| Crystal | Symmetry | System | measured | Theory | Electron work function [eV] |
|---|---|---|---|---|---|
| RuB2-type OsB2 | - | (100) facet, 8.6 Å slab | - | DFT (PBEsol) | 5.2 |
| rhombohedral MgAl intermetallic | No. 166 | (10-10) facet, 6.2 Å slab | - | DFT (PBE) | 3.9 |
| GaTaTe4 | P2/m | sheet, 3 layers | - | DFT-LDA | 5.1 |
| monoclinic InSn intermetallic | No. 12 | (010) facet, 11.3 Å slab | - | AM05 | 3.9 |
| tetragonal hafnium tantalum carbide (HfTaC2) | No. 123 | (110) facet, 4.5 Å slab | - | DFT (PBE) | 3.1 |
| WPb2 | P6222 | (0001) surface, 7.6 Å film | - | DFT (PBE) | 4.2 |
| orthorhombic Ge3Si2C | No. 44 | (100) facet, 7.3 Å slab | - | PW91 | 4.7 |
| TiCrSb2 | P-3m1 | (10-10) surface, 7.0 Å film | - | PW91 | 4.6 |
| gray antimony (Sb) | - | (0001) facet, 11.1 Å slab | Sb (R-3m): work function = 4.55 eV (polycrystal, preferred literature value) | PBE+D3(BJ) | 4.4 |
| ZrMoN2 | P-6m2 | (11-20) surface, 6.0 Å film | - | DFT (PBE) | 3.6 |
| MnSb4 | - | (110) film, about 8 Å thick, with P for the outermost Sb | - | DFT (PBE) | 4.8 |
| cubic beryllium cobalt silicide (BeCo2Si) | No. 225 | (110) facet, 5.6 Å slab | - | DFT (PBEsol) | 5.1 |
| W3GeSi5 | Fmm2 | (010) surface, 6.9 Å film | - | r2SCAN meta-GGA | 4.3 |
| hexagonal PbTi3 intermetallic | No. 194 | (0001) facet, 9.4 Å slab | - | DFT (PBE) | 4.2 |
| Co6Cu | R-3m | (11-20) surface, 6.1 Å film | - | DFT (PBEsol) | 4.6 |
| NbTi | Cmmm | (100) surface, 4.8 Å film | - | rev-vdW-DF2 | 3.8 |